phonons alone in PBEsol, with the spins held in order, at 300 K gives Y3MnNi8 (R3m, no. 160) a phonon-limited electron mean free path at room temperature of 6.7 nm and an intrinsic (phonon-limited) resistivity ρ at room temperature of 33.99 μΩ-cm. phonons alone in PBEsol, with the spins held in order, at 300 K predicts that Fe3B2 (Cmmm) has a phonon-limited electron mean free path at room temperature of 7.6 nm and an intrinsic (phonon-limited) resistivity ρ at room temperature of 17.08 μΩ-cm. phonons alone in PBEsol, with the spins held in order, at 300 K predicts that Fe7Ni2 (P-3m1, no. 164) has a phonon-limited electron mean free path at room temperature of 35.0 nm and an intrinsic (phonon-limited) resistivity ρ at room temperature of 5.84 μΩ-cm. phonons alone in PBEsol, with the spins held in order, at 300 K predicts that GdRuSn (P4/nmm) has a phonon-limited electron mean free path at room temperature of 3.5 nm and an intrinsic (phonon-limited) resistivity ρ at room temperature of 73.81 μΩ-cm. phonons alone in PBEsol, with the spins held in order, at 300 K gives ErMnAl (Imma, no. 74) (remark: relaxed again to a volume 9% smaller than its try's) a phonon-limited electron mean free path at room temperature of 2.6 nm and an intrinsic (phonon-limited) resistivity ρ at room temperature of 60.15 μΩ-cm. phonons alone in PBEsol, with the spins held in order, at 300 K predicts that L12 MnZn3 has a phonon-limited electron mean free path at room temperature of 11.4 nm and an intrinsic (phonon-limited) resistivity ρ at room temperature of 15.94 μΩ-cm. phonons alone in PBEsol, with the spins held in order, at 300 K predicts that MnAu5 (Pmmn, no. 59) has a phonon-limited electron mean free path at room temperature of 13.5 nm and an intrinsic (phonon-limited) resistivity ρ at room temperature of 15.33 μΩ-cm. phonons alone in PBEsol, with the spins held in order, at 300 K gives tetragonal Fe3B (I-4, no. 82) (remark: relaxed again into space group I-42m) a phonon-limited electron mean free path at room temperature of 3.0 nm and an intrinsic (phonon-limited) resistivity ρ at room temperature of 80.33 μΩ-cm.